According to GFN1-xTB (tight binding), B6As5Sb (space group Pm) (biaxially strained by -2% in the (100) plane) has a mean atomic volume of 13 Å³ per atom.